First-principles data

With HSE06, we obtain for Cl_i in a-In-Zn-O (In:Zn = 5:1) (averaged over sites) (remark: a learned potential made the glass; not checked against measurements; a lower hop is often missed; one hop doesn't show how mobile it is) a minimum single-hop activation energy for Cl migration, q = -1 of 1.29 eV.
Calculations on an O vacancy holding one H in amorphous In-Ge oxide (In:Ge = 5:1) (mean over sites) with DD-PBE0 (remark: a learned potential made the glass; not checked against measurements; in r2SCAN it would probably ionise first at some sites) yield an easiest single-hop barrier for hydrogen migration among the metal cations, charge state +1 of 1.39 eV and a lowest single-hop barrier from metal-bound H to hydroxyl, charge state +1 of 1.09 eV.
Calculations on an O vacancy holding one H in amorphous In-Ga-Sn-Zn oxide (In:Ga:Sn:Zn = 2:1:1:2) (mean over sites) with HSE06 (relaxed in HSE06) (remark: a learned potential made the glass; not checked against measurements) yield an easiest single-hop barrier for hydrogen migration among the metal cations, charge state +1 of 1.51 eV.
With HISS, we obtain for oxygen interstitial defect in amorphous In-Ga-Zn oxide of metal composition In:Ga:Zn = 4:2:3 (averaged over sites) (remark: a learned potential made the glass; not checked against measurements; it may sooner change its charge at some sites; a lower hop is often missed; the sites that gave a value needn't be typical) a lowest single-hop barrier (charge -2, the spare oxide ion moves on) of 0.70 eV.